compound, case, theory, remark, result
α-cristobalite SiO2(101) with 4.9 single silanols per nm², "band of the antisymmetric Ga-C stretch of CH3 bonded to Ga (one mode per cell) at the reacting site after the step O-SiMe3* + GaMe3 → O-GaMe2* + SiMe4 (earlier: SiMe3(NMe2) binds at O-H and loses NMe2 as HNMe2), 1.6 nm² cell", rev-vdW-DF2, not checked against measurements; the product may have lower forms, per-cell infrared absorption intensity for light polarized normal to the surface 5.6 km/mol
GeH3CH3 + Al(CH3)3 → GeH2(CH3)2 + AlH(CH3)2 (gas-phase ligand exchange), -, ωB97X-D3(BJ), -, "ΔS‡ (298 K, 1 bar, singlet path, vs. separated reactants) -171.8 J/(mol K); ZPE correction to the singlet barrier height measured from the isolated reactants 10.0 kJ/mol"